Simulation summary

## amorphous InGaZnO_x (In/Ga/Zn molar ratio 2/1/2), O atom (bonded to 1 In and 3 Zn; 3.81 Å from the defect) at two interstitial H from a split H2 (charge 0; as one H on metal and a hydroxyl; the metals nearest to either H are In at 1.9 Å, Zn at 2.4 Å, Zn at 2.4 Å, Zn at 2.5 Å and Zn at 2.5 Å)
r2SCAN results
remark: such values missed their lab check; a learned potential made the glass
quadrupole coupling C_Q of ¹⁷O: 1.11 MHz
field-gradient asymmetry η: 0.73

## amorphous InGaZnO_x (In/Ga/Zn molar ratio 1/4/1), O atom (bonded to 3 Ga; 3.12 Å from the defect) at an O vacancy (charge 0; the missing O was bonded to 1 In and 3 Ga; nearest metals Ga at 1.5 Å, Ga at 2.0 Å, Ga at 2.4 Å, In at 2.5 Å and Ga at 3.2 Å)
LAK on r2SCAN geometries results
remark: such values missed their lab check; a learned potential made the glass
quadrupole coupling C_Q of ¹⁷O: 4.31 MHz

## amorphous InGaZnO_x (In/Ga/Zn molar ratio 2/3/1), O atom (bonded to 2 Ga and 1 Zn; 2.74 Å from the defect) at an O vacancy holding one H (charge -1; as H on metal; the missing O was bonded to 3 In; nearest metals In at 1.8 Å, In at 2.3 Å, In at 2.5 Å, Zn at 2.9 Å and Ga at 3.0 Å)
LAK on r2SCAN geometries results
remark: such values missed their lab check; a learned potential made the glass; metals trap two of the electrons, and in HSE06 such forms are almost never as stable as charge +1
quadrupole coupling C_Q of ¹⁷O: 4.45 MHz

## non-crystalline Ga-Zn oxide of metal composition Ga:Zn = 2:1, O atom (bonded to 1 Ga and 3 Zn; 2.31 Å from the defect) at an O vacancy (charge +2; the missing O was bonded to 2 Ga and 1 Zn; nearest metals Ga at 2.1 Å, Zn at 2.1 Å, Ga at 2.5 Å, Zn at 2.8 Å and Ga at 3.1 Å)
r2SCAN results
remark: such values missed their lab check; a learned potential made the glass; includes a lasting rearrangement of the glass
quadrupole coupling C_Q of ¹⁷O: 3.94 MHz
field-gradient asymmetry η: 0.33

## amorphous InGaZnO_x (In/Ga/Zn molar ratio 1/2/1), O atom (bonded to 2 Ga and 1 Zn; 2.76 Å from the defect) at interstitial H (charge -1; as a hydroxyl; nearest metals Zn at 2.5 Å, Ga at 2.5 Å, Ga at 2.6 Å, Zn at 2.9 Å and Ga at 3.1 Å)
HSE06 on r2SCAN geometries results
remark: such values missed their lab check; a learned potential made the glass; it may ionize in a larger cell; metals trap two of the electrons, and in HSE06 such forms are almost never as stable as charge +1; includes a lasting rearrangement of the glass
quadrupole coupling C_Q of ¹⁷O: 5.49 MHz

## non-crystalline In-Ga oxide of metal composition In:Ga = 3:1, O atom (bonded to 2 In and 1 Ga at 1.84 to 2.14 Å), defect-free, quenched sample 6
r2SCAN with semicore states results
remark: such values missed their lab check; a learned potential made the glass
quadrupole coupling C_Q of ¹⁷O: 4.61 MHz

## amorphous InGaZnO_x (In/Ga/Zn molar ratio 4/1/1), O atom (bonded to 3 In and 1 Zn; 2.60 Å from the defect) at an O vacancy with one H 3.6 Å away (charge -1; as H on metal; the missing O was bonded to 2 In, 1 Ga and 1 Zn; the metals nearest to the vacant site are Zn at 1.8 Å, In at 1.8 Å, Zn at 2.5 Å, In at 2.7 Å and In at 3.5 Å)
HSE06 on r2SCAN geometries results
remark: such values missed their lab check; a learned potential made the glass; it may ionize in a larger cell; metals trap two of the electrons, and in HSE06 such forms are almost never as stable as charge +1
quadrupole coupling C_Q of ¹⁷O: -3.42 MHz

## amorphous In-Ga oxide (In:Ga = 1:1), O atom (neighbours Ga at 1.83 Å (which has 3 O), In at 2.06 Å (6 O), In at 2.10 Å (5 O); 2.4 Å from the defect) at an O vacancy holding one H (charge -1; as H on metal; the missing O was bonded to 1 In and 3 Ga; nearest metals In at 1.5 Å, Ga at 1.7 Å, Ga at 2.1 Å, Ga at 2.7 Å and Ga at 3.0 Å)
LAK on r2SCAN geometries results
remark: such values missed their lab check; a learned potential made the glass; metals trap two of the electrons, and in HSE06 such forms are almost never as stable as charge +1; includes a lasting rearrangement of the glass; the sign means little, as η is near 1
quadrupole coupling C_Q of ¹⁷O: -4.05 MHz
field-gradient asymmetry η: 0.79

## amorphous Ga-Zn oxide (Ga:Zn = 1:2), O atom (bonded to 1 Ga and 2 Zn; 3.98 Å from the defect) at interstitial H (charge +1; as a hydroxyl; nearest metals Zn at 2.4 Å, Ga at 2.4 Å, Zn at 2.5 Å, Zn at 2.7 Å and Ga at 2.9 Å)
LAK on r2SCAN geometries results
remark: such values missed their lab check; a learned potential made the glass; the sign means little, as η is near 1
quadrupole coupling C_Q of ¹⁷O: 4.48 MHz

## non-crystalline Ga-Zn oxide of metal composition Ga:Zn = 5:1, O atom (bonded to 2 Ga and 1 Zn; 3.23 Å from the defect) at an O vacancy (charge +2; the missing O was bonded to 3 Ga; nearest metals Ga at 1.9 Å, Ga at 2.8 Å, Ga at 2.9 Å, Ga at 3.1 Å and Ga at 3.6 Å)
HSE06 on r2SCAN geometries results
remark: such values missed their lab check; a learned potential made the glass; includes a lasting rearrangement of the glass
quadrupole coupling C_Q of ¹⁷O: 6.39 MHz

## amorphous InGaZnO_x (In/Ga/Zn molar ratio 5/1/3), O atom (bonded to 1 In, 1 Ga and 1 Zn; to 2 In, 1 Ga and 1 Zn without the defect; 2.79 Å from the defect) at interstitial H (charge +1; as a hydroxyl; nearest metals Ga at 2.3 Å, In at 2.5 Å, Ga at 2.8 Å, In at 2.9 Å and Zn at 3.0 Å)
LAK on r2SCAN geometries results
remark: such values missed their lab check; a learned potential made the glass; includes a lasting rearrangement of the glass
quadrupole coupling C_Q of ¹⁷O: 4.28 MHz

## amorphous In-Ga-Zn oxide (In:Ga:Zn = 3:2:1), O atom (bonded to 1 In, 1 Ga and 2 Zn at 1.84 to 2.29 Å), defect-free, quenched sample 5
LAK on r2SCAN geometries results
remark: such values missed their lab check; a learned potential made the glass
quadrupole coupling C_Q of ¹⁷O: 2.36 MHz

## amorphous In-Ga-Zn oxide (In:Ga:Zn = 2:1:1), O atom (bonded to 1 In and 2 Ga; 3.51 Å from the defect) at an O vacancy with one H 2.3 Å away (charge -1; as H on metal; the missing O was bonded to 1 In and 2 Ga; the metals nearest to the vacant site are Ga at 1.7 Å, In at 1.7 Å, Ga at 2.2 Å, Zn at 3.2 Å and In at 3.2 Å)
HSE06 on r2SCAN geometries results
remark: such values missed their lab check; a learned potential made the glass; it may ionize in a larger cell; metals trap two of the electrons, and in HSE06 such forms are almost never as stable as charge +1
quadrupole coupling C_Q of ¹⁷O: 4.96 MHz

## non-crystalline In-Ga oxide of metal composition In:Ga = 2:1, O atom (bonded to 2 In and 1 Ga; 3.93 Å from the defect) at interstitial H (charge +1; as a hydroxyl; nearest metals In at 2.5 Å, In at 2.6 Å, In at 2.8 Å, Ga at 2.9 Å and In at 3.0 Å)
r2SCAN results
remark: such values missed their lab check; a learned potential made the glass; includes a lasting rearrangement of the glass
quadrupole coupling C_Q of ¹⁷O: 4.46 MHz
field-gradient asymmetry η: 0.60

## non-crystalline In-Zn oxide of metal composition In:Zn = 1:2, O atom (bonded to 2 In and 2 Zn; 3.45 Å from the defect) at interstitial H (charge +1; as a hydroxyl; nearest metals Zn at 2.2 Å, In at 2.5 Å, In at 2.7 Å, Zn at 2.8 Å and Zn at 2.9 Å)
r2SCAN results
remark: such values missed their lab check; a learned potential made the glass
quadrupole coupling C_Q of ¹⁷O: -2.49 MHz
field-gradient asymmetry η: 0.26

## amorphous Ga₂O₃, O atom (bonded to 3 Ga; 3.23 Å from the defect) at an O vacancy with one H 3.0 Å away (charge -1; as H on metal; the missing O was bonded to 3 Ga; the metals nearest to the vacant site are Ga at 1.0 Å, Ga at 1.8 Å, Ga at 2.5 Å, Ga at 3.0 Å and Ga at 3.2 Å)
r2SCAN results
remark: such values missed their lab check; a learned potential made the glass; metals trap two of the electrons; includes a lasting rearrangement of the glass; the sign means little, as η is near 1
quadrupole coupling C_Q of ¹⁷O: 4.28 MHz
field-gradient asymmetry η: 0.90